At the HSE06 on r2SCAN geometries level, a Ga atom (bonded to 4 O and 1 H; to 4 O without the defect; 1.70 Å from the defect) at an O vacancy holding one H (charge +1; as H on metal; the missing O was bonded to 3 Ga; nearest metals Ga at 1.7 Å, Ga at 2.1 Å, Ga at 2.3 Å, Ga at 3.3 Å and Ga at 3.3 Å) in Ga2O3 in the amorphous phase (remark: such values missed their lab check; a learned potential made the glass) shows a ⁷¹Ga quadrupole coupling C_Q (eQV_zz/h) of 16.1 MHz.

According to r2SCAN-D4//ωB97X-D3(BJ), WF4(NiPr2)⁻ formation by electron attachment to gas-phase WF5(NiPr2) with loss of a neutral fluorine atom (remark: not checked against measurements) has a reaction threshold energy from thermochemistry at 0 K of 3.62 eV.

According to ωB97M-V/SMD//B3LYP-D4 with no outer waters, [HfF4(H2O)4]⁰(aq) (CN 8 dodecahedron, mult. = 1) has a HOMO eigenvalue of -11.890 eV, a LUMO energy (may be a diffuse state) of 0.645 eV, a Gibbs energy of solvation in a continuum solvent of -143.8 kJ/mol and a dipole moment of 4.36 D.

According to LAK on r2SCAN+rVV10 geometries, 2H-MoTe2 (P63/mmc) substitutionally doped with tungsten to 5.4×10²⁰ cm⁻³ (4.17% of the molybdenum sites) (ordered uncharged dopants in a bulk layered crystal, r2SCAN+rVV10-optimized lattice of the undoped material, spin-orbit effects ignored) (remark: not checked against measurements) has a scattering potential of the dopant for conduction electrons (product of cell volume and r.m.s. matrix element, wave vector change 0.59 Å⁻¹, 0.02 eV from the band edge) of 4 eV Å³.

At the HSE06-D3(BJ)//r2SCAN+rVV10 level, the etch step *Zr + *OH + HF(g) + H2O(g) → *Zr-F + H2O(g) + H2O(g) (HF turning OH into H2O, with H2O as the proton's relay) on hydroxylated monoclinic ZrO2(001) slab with 7.5 bridging OH per square nanometre (1.07 nm² slab model) shows a lowest unoccupied energy level of the slab relative to vacuum after the reaction step and removal of any gaseous product of -2.47 eV.

At the ωB97X-D3(BJ) level, gaseous PCl2(NiPr2)⁺ (doublet, cation of: dichloro(diisopropylamino)phosphine) (remark: the ion is at best metastable) shows a zero-point vibrational energy (ZPVE) of 5.482 eV.

At the RPBE//rev-vdW-DF2 level, the Langmuir–Hinshelwood step NiCl* + H* → Ni* + HCl* on Al-terminated NiAl(100) (remark: freeing the products takes more than this barrier; the path's real top is probably higher; only an estimate, as no saddle converged; a reactant or product has no intact minimum) shows a barrier height from the separately adsorbed reactants of 1.99 eV.

At the PBEsol ΔSCF on r2SCAN+rVV10 geometries level, a Hf atom (in C3H8HfN; bonded to N, and to 4 O of the surface) of the adsorbed product of the step O-H* + (O)2Hf(NEtMe)2* → (O)3Hf(NEtMe)* + HNEtMe (earlier: Hf(NEtMe)4 binds at O-H and loses NEtMe as HNEtMe, then the grafted group loses NEtMe as HNEtMe to another O-H) on surface-hydroxylated m-HfO2(001) (7.6 OH_br/nm²) (θ = 0.95 nm⁻²) (remark: its lab check passed, but had no case like this; the product may have lower forms; less sure for a transition metal in a compound) shows a XPS chemical shift of Hf 4f7/2 from the substrate component of -0.37 eV.

At the PBE0-D3(BJ)/SMD//B3LYP-D4 level, Si–Si oxidation by ClO⁻(aq) in silicon modeled as the Si(SiH3)(OH)2-SiH3 cluster (3 additional explicit water molecules, 1 M etchant, stepwise oxidation, alternative to the lowest pathway found) (remark: this method missed its lab check; only the oxidant's O transfer was searched, and its Cl transfer may be much faster) shows a Gibbs free energy of activation ΔG‡ at 25 °C for the greatest climb from the reactants or any previously reached minimum of 39.6 kJ/mol.

According to r2SCAN, Si-site V at the Si-core 90° partial (Shockley type, basal plane) in hexagonal SiC (P6_3mc) (4H polytype, Burgers vector 1/3⟨1-100⟩, line along ⟨11-20⟩, glide plane (0001), core structure: glide set, with the single-period reconstruction, one defect per 12.3 Å of line) (remark: not checked against measurements) has a Fermi level above the bulk VBM at which the defect at the core changes between charge states +1 and 0 of 0.80 eV, a Fermi level above the bulk VBM at which the defect at the core changes between charge states 0 and -1 of 1.74 eV, a (+1/0) transition level above the bulk valence band maximum for the defect in bulk material of 0.98 eV and a (0/-1) transition level above the bulk valence band maximum for the defect in bulk material of 1.76 eV.

According to binary-encounter-Bethe (BEB) theory on G0W0 levels//ωB97X-D3(BJ), gaseous RhCl3 (name: rhodium trichloride) (remark: not checked against measurements; a ground state's spin is unsure) has a peak electron-impact total ionization cross section (TICS) of 15.8 Å² and an electron energy at the peak of the ionisation cross section of 72 eV.

At the RPBE//rev-vdW-DF2 level, HI adsorbed on Mo(110) with an F precoverage of 10.7 nm⁻² (lateral cell area: 1.12 nm²) (remark: the same calculation in rev-vdW-DF2 missed its lab check on clean surfaces; an adsorbed state may be short-lived; the layer has a lower arrangement that the search missed) shows an E_ads (negative if bound) of 0.10 eV and a weakening of adsorption relative to the clean surface (positive if weaker) of 0.42 eV.

According to r2SCAN, the 11 O atoms (those within 4 Å of the defect) at an O vacancy (charge 0; the missing O was bonded to 2 In, 1 Ga and 1 Zn; nearest metals Ga at 1.6 Å, In at 1.9 Å, Zn at 2.3 Å, In at 2.7 Å and Ga at 3.0 Å) in In-Ga-Zn oxide (amorphous, 1:1:2 metal atomic ratio) (remark: not checked against measurements; a learned potential made the glass; includes a lasting rearrangement of the glass) has an average initial-state O 1s core-level binding energy shift relative to the same atoms in the defect-free structure of 0.02 eV.

At the transition-state theory with Eckart tunneling on PBE0-D3(BJ)//ωB97X-D3(BJ) level, the reaction of Sn(CH3)4 with HCOOH to form Sn(HCOO)(CH3)3 and CH4 in the gas phase (remark: the same calculation in ωB97M-V missed its lab check on rates) shows a log₁₀ of the second-order rate constant (cm³ molecule⁻¹ s⁻¹) in the infinite-pressure limit at 100 °C of -27.3, a log₁₀ of the second-order rate constant (cm³ molecule⁻¹ s⁻¹) in the infinite-pressure limit at 200 °C of -24.5, a log₁₀ of the second-order rate constant (cm³ molecule⁻¹ s⁻¹) in the infinite-pressure limit at 300 °C of -22.7 and a log₁₀ of the second-order rate constant (cm³ molecule⁻¹ s⁻¹) in the infinite-pressure limit at 400 °C of -21.3.

At the harmonic transition-state theory on r2SCAN+rVV10//rev-vdW-DF2 level, the reaction Al(CH3)2Cl2* → Al(CH3)Cl2* + CH3* on Al-terminated Ni2Al3(10-11) (remark: the same calculation in rev-vdW-DF2 missed its lab check on barriers) shows a log10 of the forward rate constant in s⁻¹ at 200 °C of 7.5, a log10 of the forward rate constant in s⁻¹ at 300 °C of 8.2, a log10 of the forward rate constant in s⁻¹ at 400 °C of 8.6 and a base-10 logarithm of the per-site reverse rate constant in s⁻¹ at 300 °C and unit coverages of 1.8.

At the rev-vdW-DF2//r2SCAN+rVV10 level, the ligand transfer F* + SiBr4 → Br* + SiFBr3, which hands Br to a top In atom (originally bonded to 6 F) on InF3(01-12) (1.17 nm² cell) (remark: r2SCAN+rVV10 missed its lab check on barriers; a more strongly bound state lies off this path) shows an overall barrier including desorption (largest rise from any state to a later one) of 0.28 eV.